DFT results

At the HSE level, monoclinic magnesium dimolybdate (MgMo2O7) (#14) shows an ε_s of 6. At the HSE level, weberite-type Y3TaO7 (#20) shows an ε_s of 22. According to HSE, rhombohedral B1 O3 Tl1 (#167) has an ε_s of 13. At the HSE level, cubic LaAlO3 (Pm-3m) shows an ε_s of 34. Measurements on LaAlO3 (phase not stated) find a static permittivity of 23 (298 K, approximate). At the HSE level, zircon-type ScAsO4 (I41/amd) shows an ε_s of 13.